Simulation summary

Crystal & Symmetry & Method & Result \\
\hline
HfSbTe & Immm, orthorhombic & r2SCAN+rVV10 & density ρ 9.45 g/cc; decomposition energy (negative if stable) -22 meV per atom; cohesive energy of the solid 4.76 eV/atom; density of states at the Fermi level 0.15 per eV per atom \\
Ba4Bi2O & I4mm, tetragonal & r2SCAN+rVV10 & density ρ 6.29 g/cc; decomposition energy (negative if stable) -60 meV per atom; cohesive energy of the solid 4.14 eV/atom \\